Computed values

At the r²SCAN level, the (100) Mn₆Co₅Ge surface [#65] shows an electron work function of 4.39 eV.